Simulation summary

| crystal | space group | method | remark | enthalpy of mixing ΔH_mix from the R3m end members MgZnSe₂ and MgZnTe₂ [meV atom⁻¹] |
|---|---|---|---|---|
| Mg1 Se1 Te1 Zn1 | R3m, no. 160 | PW91 | doubtful: it includes the strain energy of another functional's geometry | 73.67 |